Simulation summary

crystal  space group  case  functional  remark  transition level above valence band (+1/-1) [eV]  transition level below conduction band (+1/-1) [eV]
CdBeSe₂  Pna2₁  Br_Se center, site 4a at 0.05 0.6 0.66  r2SCAN with HSE06 band edges  further charges may be stable  2.66  0.16